Computed values

We ran DFT-r2SCAN on SrAcCuH6 (space group Cm) and found that its electronic permittivity by r2SCAN is 7.55.
When BeCO3 (beryllium carbonate) (space group No. 152) is calculated with DFT-r2SCAN, the electronic permittivity by r2SCAN is 2.67.
When CaGeF6 (space group Pna21) is calculated with DFT-r2SCAN, the electronic permittivity by r2SCAN is 1.99.
We ran DFT-r2SCAN on TiZnNa2O4 (space group No. 5) and found that its electronic permittivity by r2SCAN is 3.08.
When HfW2O8 (space group C2/c) is calculated with DFT-r2SCAN, the electronic permittivity by r2SCAN is 4.28.
We ran DFT-r2SCAN on Bi2Au2AgK3 (space group No. 12) and found that its electronic permittivity by r2SCAN is 10.92.
When NaGe2N3 (space group No. 44) is calculated with DFT-r2SCAN, the electronic permittivity by r2SCAN is 4.83.
When Cs3SbS2F4 (space group No. 1) is calculated with DFT-r2SCAN, the electronic permittivity by r2SCAN is 2.87.
When cubic sodium chlorate is calculated with DFT-r2SCAN, the electronic permittivity by r2SCAN is 2.32. As measured, NaClO3 (P213) has an electronic permittivity of 2.26 (square of refractive index, labelled sodium D line).
We ran DFT-r2SCAN on Na2H2F3(HF2) (space group Cm) and found that its electronic permittivity by r2SCAN is 1.66.
When ScCuS2 (space group No. 156) is calculated with DFT-r2SCAN, the electronic permittivity by r2SCAN is 9.41.
When BiTlCs2F6 (space group No. 225) is calculated with DFT-r2SCAN, the electronic permittivity by r2SCAN is 2.74.
When B2C (space group No. 127) is calculated with DFT-r2SCAN, the electronic permittivity by r2SCAN is 4.67.
We ran DFT-r2SCAN on Hf2PbO5 (space group No. 12) and found that its electronic permittivity by r2SCAN is 4.91.
When monoclinic NaSbS2 (space group C2/c) is calculated with DFT-r2SCAN, the electronic permittivity by r2SCAN is 7.01.
When NaKC2 (space group No. 198) is calculated with DFT-r2SCAN, the electronic permittivity by r2SCAN is 2.48.
We ran DFT-r2SCAN on LiHSO4 (space group P1) and found that its electronic permittivity by r2SCAN is 2.10.
We ran DFT-r2SCAN on Li2KAs (space group No. 166) and found that its electronic permittivity by r2SCAN is 5.46.
When AlInP2 (space group No. 33) is calculated with DFT-r2SCAN, the electronic permittivity by r2SCAN is 8.30.
When AlCd2LiS4 (space group No. 82) is calculated with DFT-r2SCAN, the electronic permittivity by r2SCAN is 4.70.
We ran DFT-r2SCAN on MgZnBe2Se4 (space group I-4) and found that its electronic permittivity by r2SCAN is 5.47.
When Mg4ReN5 (space group I4) is calculated with DFT-r2SCAN, the electronic permittivity by r2SCAN is 8.44.
When AgCaBr3 (space group No. 164) is calculated with DFT-r2SCAN, the electronic permittivity by r2SCAN is 3.37.
When SnBr2 (tin(II) bromide) (space group No. 62) is calculated with DFT-r2SCAN, the electronic permittivity by r2SCAN is 5.48.
When HfCdCu2Te4 (space group No. 111) is calculated with DFT-r2SCAN, the electronic permittivity by r2SCAN is 7.42.
When IrPS (space group No. 29) is calculated with DFT-r2SCAN, the electronic permittivity by r2SCAN is 12.80.